Computed values

At the DFT-r2SCAN level, CaHfF6 (Fm-3m) shows an energy of formation of -4.16 eV/atom.

At the DFT-PBEsol level, ScRuSi (Pnma) shows a density of 6.15 g/cm³, an energy above competing phases of 38 meV/atom and a states at Fermi level of 0.84 per eV per atom.

At the r2SCAN+rVV10 level, the (1 0 0) surface of AgInSiS₄ (I4̄) shows an ionization energy of 6.58 eV.

At the r2SCAN+rVV10 level, HgZnBe₂Se₄ (mercury zinc beryllium selenide) (I4̄2m) shows a lattice thermal conductivity along a at 300 K by the Boltzmann equation in r2SCAN of 5.51 W/(m K), a lattice thermal conductivity along b at 300 K by the Boltzmann equation in r2SCAN of 5.51 W/(m K), a lattice thermal conductivity along c at 300 K by the Boltzmann equation in r2SCAN of 2.93 W/(m K), a free path beyond which half of the heat is carried at 300 K by the Boltzmann equation in r2SCAN of 35.6 nm, a mean lattice thermal conductivity with one isotope of each element at 300 K by the Boltzmann equation in r2SCAN of 4.81 W/(m K) and a share of the heat-carrying phonons' scattering that is by four-phonon collisions at 300 K by the Boltzmann equation in r2SCAN of 15.4 %.